crystal; space group; theory; remark; result; measured
Cs3ICl2; P-3m1; r²SCAN+rVV10; -; "mean net atomic charge of Cs from Bader analysis 0.84 e; mean net atomic charge of I from Bader analysis -0.80 e; mean net atomic charge of Cl from Bader analysis -0.86 e"; -
HoCrO3; Pnma; DFT-HSE06; 4f moments left out; maximum magnitude of the atomic-sphere moment μ(Cr) 2.41 μ_B; ordered moment 2.94 μB (for Cr, 4.2 K)
Rb3OBr; Pnma; r²SCAN + SOC; -; "spin-splitting energy ΔE (VB) 0.00 meV; k-linear spin-splitting coefficient of the valence band 0.00 eV Å; CB spin splitting 0.00 meV; spin-splitting coefficient α for conduction electrons 0.00 eV Å"; -
Ca3GaN3; R3m; DFT-HSE06; -; calculated band gap E_g 2.39 eV; -
Sr3P14; P2_1/c; r²SCAN + SOC; -; r2SCAN gap with SOC 2.09 eV; -
TiVBr6; P-31m; r²SCAN+U+rVV10; -; "electron density-of-states effective mass 6.5 m_0; conduction band effective density of states N_c at room temperature 4.1e+20 cm⁻³; CB1–CB2 separation within the CBM spin channel 0.21 eV; effective mass of holes 6.9 m_0; density-of-states mass m_d* for holes 12 m_0; effective density of states at the valence band edge at room temperature 1e+21 cm⁻³"; -
SrRhH5; Pbcm; DFT-r2SCAN; -; formation energy per atom -0.53 eV atom⁻¹; -
Ca3Pd3TlPb2; Amm2; DFT-r2SCAN; -; "energy width ΔE of the hyperbolic window 0.00 eV; average imaginary part of the interband relative permittivity (800–2500 nm) 40"; -
Ca5Au4Ge; P4/mmm; DFT-r2SCAN; metallic, and in good metals electrons carry most of the heat; "Pugh's ratio B/G 2.21; longitudinal acoustic velocity 3.42 km s⁻¹; shear wave velocity 1.81 km s⁻¹; mean sound speed 2.03 km s⁻¹; Debye temp. 211 K; κ_min 0.48 W/(m·K)"; -
VCrRuGe; F-43m; DFT-r2SCAN; -; "⟨V_Bader⟩(V) 9.9 Å³; ⟨V_Bader⟩(Cr) 11.2 Å³; ⟨V_Bader⟩(Ru) 17.1 Å³; ⟨V_Bader⟩(Ge) 14.3 Å³"; -
WRu4Al3; I4/mmm; DFT-r2SCAN; -; "mean net atomic charge of W from Bader analysis 0.90 e; mean net atomic charge of Ru from Bader analysis -1.76 e; mean net atomic charge of Al from Bader analysis 2.05 e"; -
Sc2MgNi2; P4/mbm; DFT-r2SCAN; -; "ε_2 at 0.5 eV excluding the intraband (Drude) term 92; ε_2 at 0.75 eV excluding the intraband (Drude) term 59; ε_2 at 1 eV excluding the intraband (Drude) term 36; ε_2 at 1.25 eV excluding the intraband (Drude) term 29; ε_2 at 1.5 eV excluding the intraband (Drude) term 20; ε_2 at 2 eV excluding the intraband (Drude) term 14"; -